Calculated properties

ordered Cs0.25Rb0.75I2 (Cm, monoclinic) | optPBE-vdW (remark: doubtful) | electron effective mass 0.44 m_e
GeSi6C7 (I-4m2, tetragonal) | PET-OMAD-S (machine-learned potential) | formation energy -0.18 eV/atom